Computed values

1T-NbSe2 (P-3m1), Sc substituting for Nb, 25% Sc | r²SCAN+D3(BJ) | electronic density of states near the Fermi level (within about 0.4 eV): 0.410 states/eV per atom
GaCoFeTi (#216) | r²SCAN-L | electronic density of states near the Fermi level (within about 0.2 eV): 0.161 states/eV per atom | mean Fermi velocity ⟨vF⟩: 2.020 10⁵ m/s